First-principles data

With DFT (PBEsol), we obtain for a neutral V vacancy in V3CoGaSe8 (R3m) (26-atom cell) an electronic density of states near the Fermi level (within about 0.4 eV) of 0.528 states/eV per atom, a spin polarization near the Fermi level of -10.04 %, a total spin magnetic moment of the cell of 3.143 μ_B and a maximum site-projected spin moment of 0.663 μ_B.
Calculations on WMoGe₂Si₂ (Amm2) with DFT (PBEsol) yield an electronic density of states near the Fermi level (within about 0.4 eV) of 0.188 states/eV per atom.
With HSE06+D3(BJ), we obtain for S-site Br (next to 1 Nb and 2 Ta) in TaNb₂WS₈ (Pmm2) (1 in 16) an electronic density of states near the Fermi level (within about 0.4 eV) of 0.292 states/eV per atom.
Calculations on vanadium-site Ru in L10 VIr (P4/mmm) (1 in 16) with optB88-vdW yield an electronic density of states near the Fermi level (within about 0.4 eV) of 1.022 states/eV per atom.
With optPBE-vdW, we obtain for Ta-site Pb (13-fold site) in Ta₂Se (P4/nmm) (1 in 16) an electronic density of states near the Fermi level (within about 0.4 eV) of 0.510 states/eV per atom.
Calculations on S-site O in CoAsS (Pmn2₁) (1 in 8) with DFT-LDA yield an electronic density of states near the Fermi level (within about 0.4 eV) of 0.184 states/eV per atom.
Calculations on a neutral O interstitial in SrPdAg₄ (P6̄m2) (36-atom cell) with DFT (PBEsol) (remark: doubtful) yield an electronic density of states near the Fermi level (within about 0.4 eV) of 0.257 states/eV per atom.
Calculations on Sn3CdTe4 (Cmmm) with DFT (PBEsol) yield an electronic density of states near the Fermi level (within about 0.4 eV) of 0.233 states/eV per atom, a G_VRH of 22.41 GPa, a Young's modulus (Voigt–Reuss–Hill average) of 58.42 GPa, a polycrystalline Poisson's ratio ν (Hill average) of 0.304, a polycrystalline P-wave velocity of 3.414 km/s and a speed of sound (shear waves, polycrystal) of 1.813 km/s.
Calculations on Ba-site Y in BaPtGaSn₂ (I4mm) (1 in 5) with HSE06 hybrid DFT yield an electronic density of states near the Fermi level (within about 0.4 eV) of 0.262 states/eV per atom.
With DFT (PBEsol), we obtain for W-site Ta in WRh₃ (P6₃/mmc) (1 in 6) an electronic density of states near the Fermi level (within about 0.4 eV) of 0.670 states/eV per atom.
With HSE06 hybrid DFT, we obtain for a neutral N interstitial in SrIr₂Si₂ (I4/mmm) (25-atom cell) an electronic density of states near the Fermi level (within about 0.4 eV) of 0.239 states/eV per atom.
Calculations on ZrPd₆Zn (P4/mmm) with DFT-LDA yield an electronic density of states near the Fermi level (within about 0.4 eV) of 0.658 states/eV per atom.
Calculations on a neutral B interstitial in AgCuGa (P6̄m2) (36-atom cell) with DFT (PBEsol) yield an electronic density of states near the Fermi level (within about 0.4 eV) of 0.280 states/eV per atom.
With BEEF-vdW, we obtain for B-site Cl in AlB2-type YB₂ (P6/mmm) (1 in 16) an electronic density of states near the Fermi level (within about 0.4 eV) of 0.277 states/eV per atom.
Calculations on Zn substituting for Sn in A15 Nb3Sn (Pm-3n) (1 in 8) with DFT (PBEsol) (remark: doubtful: the average over energy may be far from the value at the Fermi level itself, and can even change the other way) yield an electronic density of states near the Fermi level (within about 0.4 eV) of 1.190 states/eV per atom.
Calculations on a neutral Hf vacancy (8-fold site) in Hf3TaRu2 (P4/mmm) (24-atom cell) with vdW-DF2 yield an electronic density of states near the Fermi level (within about 0.4 eV) of 0.759 states/eV per atom.
Calculations on Ti-site Hf (10-fold site) in Ti₃Bi (C2/c) (1 in 24) with r2SCAN meta-GGA yield an electronic density of states near the Fermi level (within about 0.4 eV) of 0.991 states/eV per atom.
With HSEsol, we obtain for Ir₈In (I4/mmm) an electronic density of states near the Fermi level (within about 0.4 eV) of 0.744 states/eV per atom.
Calculations on neutral antisite Zr on the Pd sublattice in Zr₂NbPd (P4/mmm) (32-atom cell) with r2SCAN meta-GGA yield an electronic density of states near the Fermi level (within about 0.4 eV) of 0.953 states/eV per atom.
With HSE06 hybrid DFT, we obtain for a neutral Ti vacancy (site 3 of 4) in ZrNbTi6Si8 (P2/m) (32-atom cell) an electronic density of states near the Fermi level (within about 0.4 eV) of 0.430 states/eV per atom.
With HSE06 hybrid DFT, we obtain for Ru-site Au (site 4 of 4) in TaNbRu₄Rh₂ (Pmm2) (1 in 16) an electronic density of states near the Fermi level (within about 0.4 eV) of 0.636 states/eV per atom.
With HSE06 hybrid DFT, we obtain for Sn-site Au in D019 Ni₃Sn (1 in 6) an electronic density of states near the Fermi level (within about 0.4 eV) of 0.570 states/eV per atom.
Calculations on a neutral N interstitial in Hf₂TaNbC₄ (I4/mmm) (32-atom cell) with DFT (PBEsol) yield an electronic density of states near the Fermi level (within about 0.4 eV) of 0.278 states/eV per atom.
Calculations on Mg2In9Sn (P4/mmm) with HSE06 hybrid DFT yield an electronic density of states near the Fermi level (within about 0.4 eV) of 0.384 states/eV per atom.
With r2SCAN meta-GGA, we obtain for Sc4FeBi (C2/c) an electronic density of states near the Fermi level (within about 0.4 eV) of 0.807 states/eV per atom.
With r2SCAN meta-GGA, we obtain for ErPdAsP (P4/nmm) an electronic density of states near the Fermi level (within about 0.4 eV) of 0.857 states/eV per atom, a spin polarization near the Fermi level of -25.40 % and a maximum site-projected spin moment of 2.842 μ_B.
With r2SCAN meta-GGA, we obtain for Rh-site Fe in Rh₆B₂Sn₃Bi₂ (P6̄2m) (1 in 12) an electronic density of states near the Fermi level (within about 0.4 eV) of 0.408 states/eV per atom.
With r2SCAN meta-GGA, we obtain for a neutral Cu-on-P antisite in Cu7P (Fm-3m) (32-atom cell) an electronic density of states near the Fermi level (within about 0.4 eV) of 0.279 states/eV per atom.
Calculations on neutral antisite Ti on the Co sublattice (next to 8 Co, 3 Nb and 1 Ti) in TiTaNb₂Co₁₂ (R3m) (48-atom cell) with r2SCAN meta-GGA yield an electronic density of states near the Fermi level (within about 0.4 eV) of 0.857 states/eV per atom.
Calculations on Zr-site Na in ZrAgZn₂ (P4/mmm) (1 in 8) with r2SCAN+SOC (remark: doubtful: the average over energy may be far from the value at the Fermi level itself, and can even change the other way) yield an electronic density of states near the Fermi level (within about 0.4 eV) of 0.488 states/eV per atom.
With DFT (PBEsol), we obtain for BaSrPt₈B₂ (P6/mmm) an electronic density of states near the Fermi level (within about 0.4 eV) of 0.511 states/eV per atom.
Calculations on a neutral Ba vacancy in Ba₆Ga₅O (R3̄c) (24-atom cell) with HISS (remark: doubtful: the average over energy may be far from the value at the Fermi level itself, and can even change the other way) yield an electronic density of states near the Fermi level (within about 0.4 eV) of 0.368 states/eV per atom.